Calculated properties

| crystal | space group | method | average unscreened plasma frequency [eV] |
|---|---|---|---|
| rhombohedral Al4Si | R-3m, No. 166 | r2SCAN, from the Fermi surface | 11.09 |
| cubic Ti3Pd2CdO | Fd-3m, No. 227 | r2SCAN, from the Fermi surface | 2.02 |
| HfPtSb | F-43m | r2SCAN+rVV10, from the Fermi surface | 4.07 |
| rhombohedral Sc2SbTe | R-3m, No. 166 | r2SCAN, from the Fermi surface | 3.95 |
| rhombohedral Pt2Sn5 | R-3m, No. 166 | r2SCAN, from the Fermi surface | 4.98 |
| rhombohedral GeCl3 | R-3c, No. 167 | r2SCAN+rVV10, from the Fermi surface | 2.33 |
| trigonal HgBS | P-3m1, No. 164 | r2SCAN+rVV10, from the Fermi surface | 3.42 |
| rhombohedral SnBiSb2 | R-3m, No. 166 | r2SCAN+rVV10, from the Fermi surface | 8.41 |
| Hf2TlC MAX phase | - | r2SCAN, from the Fermi surface | 4.19 |
| cubic Ba2MgNbO6 | Fm-3m, No. 225 | r2SCAN, from the Fermi surface | 1.83 |
| cubic Ag3Sn | Pm-3m, No. 221 | r2SCAN+rVV10, from the Fermi surface | 8.22 |
| trigonal Mg2AgB3 | P-3m1, No. 164 | r2SCAN, from the Fermi surface | 4.85 |
| tetragonal Ba2Nb5O9 | P4/mmm, No. 123 | r2SCAN, from the Fermi surface | 3.05 |
| trigonal Ti6Sn2O | P-3m1, No. 164 | r2SCAN, from the Fermi surface | 2.01 |
| NaCl-type LuBi | - | r2SCAN+rVV10, from the Fermi surface | 2.37 |
| trigonal AuSn2 | P-3m1, No. 164 | r2SCAN+rVV10, from the Fermi surface | 8.82 |
| tetragonal InNb4O6 | P4/mmm, No. 123 | r2SCAN, from the Fermi surface | 3.35 |
| HfZrB4 | P6/mmm | r2SCAN, from the Fermi surface | 4.62 |
| tetragonal LiCaN4 | P4/mmm, No. 123 | r2SCAN, from the Fermi surface | 3.88 |
| orthorhombic AgCdZn2 | Cmcm, No. 63 | r2SCAN, from the Fermi surface | 8.34 |
| orthorhombic NiAl4 | Imma, No. 74 | r2SCAN, from the Fermi surface | 3.75 |
| tetragonal La5Rh3 | P4/ncc, No. 130 | r2SCAN, from the Fermi surface | 1.73 |
| HfTaC2 | P4/mmm | r2SCAN, from the Fermi surface | 6.62 |
| monoclinic NbTe2 | C2/m | r2SCAN+rVV10, from the Fermi surface | 2.07 |